{"formula": "w-aluminum nitride", "case": "Ga-on-Al substitution paired with interstitial N, charge +3, atom: N with 1 N at 1.14 Å and 1 Al at 2.30 Å, part of the defect", "xc": "r²SCAN", "N Bader charge q (ground state) [e]": -0.15}
{"formula": "wurtzite gallium(III) nitride", "sg": "P63mc, no. 186", "case": "Zn-on-Ga substitution paired with a Be interstitial, charge +1", "xc": "r²SCAN", "Bader charge of one N atom 3.0 Å from the defect center [e]": -1.61, "Bader charge of one Ga atom 3.2 Å from the defect center [e]": 1.63, "Bader charge of one Ga atom 3.8 Å from the defect center [e]": 1.60, "mean Bader charge per atom for 3 Ga atoms lying 3.9 Å from the defect center [e]": 1.62, "Bader charge of one Ga atom 4.8 Å from the defect center [e]": 1.62}